Crystal  System  Functional  Remark  Shortest interfacial Cl-W bond, adsorbate Cl to substrate W [Å]
atomic Cl adsorbed on bare tetragonal W2N(001), of the β-Mo2N type  coverage of 0.68 × 10¹⁴ cm⁻²  rev-vdW-DF2  the surface is metastable, as it has a lower form  2.54
Cl adatom on clean m-WO<sub>3</sub>(001)  coverage of 0.92 × 10¹⁴ cm⁻²  r2SCAN+rVV10  -  2.63
AlMe2Cl adsorbed on W(110), with half a layer of O in threefold hollows (2×1)  coverage 0.88 per nm², intact  rev-vdW-DF2  at best metastable, as a reacted form is lower in r2SCAN+rVV10  2.63
HCl adsorbed on bare WC(0001), ending in W  coverage 1.14 per nm², intact  RPBE  at best metastable, as a reacted form is lower in r2SCAN+rVV10  2.96